Relaxed structures from a DFT study of the aqueous cleavage of the Si-C bond of Si(OH)3-CH3 (a cluster model of a low-k organosilicate) by F⁻; 1 further explicit water

They can include metastable forms and fragments. Learned potentials proposed many of the starting structures.

The reactants' complex (1 C, 1 F, 8 H, 4 O and 1 Si atoms, charge -1, singlet), relaxed in B3LYP-D4 in a continuum of water:
15
pbc="F F F"
O -0.006 1.358 -0.593
Si -0.248 0.277 0.611
O -0.729 -1.192 0.049
O 1.193 -0.027 1.396
C -1.525 0.929 1.774
F 1.31 0.51 -2.547
O 0.744 -1.925 -2.108
H 0.544 1.053 -1.397
H 1.028 -0.981 -2.335
H 1.719 0.74 1.665
H -2.481 1.102 1.255
H -1.702 0.22 2.598
H -1.197 1.886 2.213
H -0.208 -1.56 -0.714
H 1.559 -2.39 -1.868

The products' complex (1 C, 1 F, 8 H, 4 O and 1 Si atoms, charge -1, singlet), relaxed in B3LYP-D4 in a continuum of water:
15
pbc="F F F"
O -0.583 1.608 0.42
Si 0.356 1.021 -0.91
O -0.827 -0.101 -1.356
O 0.357 2.574 -1.567
C -0.811 -1.813 1.899
F 1.329 0.482 -2.314
O 1.61 0.501 0.097
H -0.801 0.915 1.056
H -0.559 -0.635 -2.117
H 0.845 2.615 -2.401
H -0.332 -2.3 1.037
H -1.714 -1.284 1.561
H -1.086 -2.57 2.647
H -0.111 -1.091 2.345
H 2.326 0.077 -0.397

An intermediate (1 C, 1 F, 8 H, 4 O and 1 Si atoms, charge -1, singlet), relaxed in B3LYP-D4 in a continuum of water:
15
pbc="F F F"
O -0.536 2.193 -0.637
Si -0.05 0.565 -0.625
O 1.552 0.207 -1.064
O 0.422 0.702 1.078
C -1.281 -0.816 -0.294
F -0.472 0.499 -2.382
O 1.38 -1.531 2.232
H -0.835 2.466 -1.516
H 1.643 0.101 -2.022
H 1.066 1.406 1.24
H -1.353 -1.095 0.767
H -2.285 -0.519 -0.641
H -1.004 -1.716 -0.868
H 1.014 -0.705 1.81
H 0.74 -1.757 2.923
